Calculated properties

Calculations on the band of the scissor of NH2 bonded to Hf and Si (2 modes per cell) at the reacting site after the step N-H* + N-HfCl3* → (N)2HfCl2* + HCl (earlier: HfCl4 binds at N-H and loses Cl as HCl) on β-Si3N4(0001) with surface densities of 6.0 nm⁻² for NH2 and 6.0 nm⁻² for NH (computational cell 1.5 nm² in area) with GGA-PBEsol (remark: such values missed their lab check in r2SCAN+rVV10; another conformer than in r2SCAN+rVV10; the product may have lower forms) yield an intensity-weighted average harmonic wavenumber of 1483 cm⁻¹.

With r2SCAN+rVV10, we obtain for a gain peak (mostly the B-O stretch of O bonded to B and Si) in the infrared difference spectrum (after less before, reacting groups only, field normal to the surface, 20 cm-1 line width) of the step O-SiMe3* + BCl3 → O-BCl2* + SiMe3Cl (earlier: SiMe3(NMe2) binds at O-H and loses NMe2 as HNMe2) on α-cristobalite SiO2(101) surface with 4.9 single silanol groups per nm² (computational cell 1.6 nm² in area) (remark: such values missed their lab check in r2SCAN+rVV10; the product may have lower forms) a wave number (harmonic) of 1424 cm⁻¹.

Calculations on the band of the Hf-N stretch of N bonded to two C and Hf (mixed with the rock of CH3 bonded to C; 2 modes per cell) at the reacting site after the step Hf(NEtMe)4 → Hf(NEtMe)3* + NEtMe* on clean Si(100)-p(2×2) with buckled dimers (computational cell 1.2 nm² in area) with rev-vdW-DF2 (remark: the product may have lower forms) yield an intensity-weighted average harmonic wavenumber of 566 cm⁻¹.